Computed values

With SCAN+rVV10, we obtain for Pr substituting for La (site 1 of 2) in La2W2O9 (space group P-1) (1 in 4) (remark: doubtful) a net spin moment of the cell of 2 μB and a largest spin moment on one atom of 1.881 μB.